Si0.5Ge0.5(100)-(2×1) with one H per dimer atom, after substituting I for 4.9 H per nm², cell area 1.23 nm² | r²SCAN+rVV10 (remark: one random arrangement of the alloy; this method missed its lab check on level shifts) | highest occupied level of the slab's upper half (relative to vacuum) -5.69 eV | lowest unoccupied level of the slab's upper half (relative to vacuum) -4.34 eV
initially bare Si(100), with buckled dimers (p(2×2)), after adsorbing 5.1 Br per nm², 1.18 nm² cell | HSE06//r²SCAN+rVV10 (remark: r2SCAN+rVV10 missed its lab check on level shifts) | highest occupied level of the slab's upper half (relative to vacuum) -6.07 eV | lowest unoccupied level of the slab's upper half (relative to vacuum) -4.69 eV
hydroxylated bixbyite Y2O3(111), with 3.1 bridging OH per nm², after replacing 1.0 OH per nm² by Cl, cell area 1.94 nm² | HSE06//r²SCAN+rVV10 | highest occupied level of the slab's upper half (relative to vacuum) -6.48 eV | lowest unoccupied level of the slab's upper half (relative to vacuum) -1.39 eV
HCl adsorbed at 1.1 nm⁻² on hydroxylated bixbyite In2O3(111) bearing 3.4 bridge-bonded OH per nm², cell area 1.78 nm² | r²SCAN+rVV10 (remark: a rebuilt layer, which a real surface needn't reach) | highest occupied level of the slab's upper half (relative to vacuum) -6.53 eV | lowest unoccupied level of the slab's upper half (relative to vacuum) -4.64 eV
originally pristine β-phase Si3N4(10-10) surface that has adsorbed 3.0 HCl per square nanometer, cell area 1.32 nm² | r²SCAN+rVV10 (remark: a rebuilt layer, which a real surface needn't reach) | highest occupied level of the slab's upper half (relative to vacuum) -5.85 eV | lowest unoccupied level of the slab's upper half (relative to vacuum) -2.39 eV
clean amorphous HfO2 surface after O-to-S exchange at 2.5 sites per nm², cell area 1.20 nm² | HSE06//r²SCAN+rVV10 (remark: a rebuilt layer, which a real surface needn't reach; one patch of a glass that a learned potential made) | highest occupied level of the slab's upper half (relative to vacuum) -7.05 eV | lowest unoccupied level of the slab's upper half (relative to vacuum) -2.74 eV
HCl-modified β-Ga2O3(010) (1.5 HCl nm⁻² adsorbed, hydroxylated starting surface with terminal/bridging OH = 5.8/5.8 nm⁻²), cell area 1.37 nm² | HSE06//r²SCAN+rVV10 | highest occupied level of the slab's upper half (relative to vacuum) -7.87 eV | lowest unoccupied level of the slab's upper half (relative to vacuum) -3.17 eV
4H-SiC(0001), with one H on each top Si atom, after adsorbing 12.2 O per nm², cell area 0.98 nm² | r²SCAN+rVV10 (remark: a rebuilt layer, which a real surface needn't reach; on the hexagonally stacked one of this polytype's two terraces; this method missed its lab check on level shifts) | highest occupied level of the slab's upper half (relative to vacuum) -4.36 eV | lowest unoccupied level of the slab's upper half (relative to vacuum) -1.49 eV
initially bare InP(110), after adsorbing 2.7 F per nm², 1.47 nm² cell | r²SCAN+rVV10 (remark: a rebuilt layer, which a real surface needn't reach; this method missed its lab check on level shifts) | highest occupied level of the slab's upper half (relative to vacuum) -5.43 eV | lowest unoccupied level of the slab's upper half (relative to vacuum) -3.89 eV
rearranged model of amorphous SiO2 with OH termination in which chlorine replaces 4.1 OH groups per square nanometer, cell area 1.45 nm² | r²SCAN+rVV10 (remark: a rebuilt layer, which a real surface needn't reach; one patch of a glass that a learned potential made) | highest occupied level of the slab's upper half (relative to vacuum) -8.54 eV | lowest unoccupied level of the slab's upper half (relative to vacuum) -2.13 eV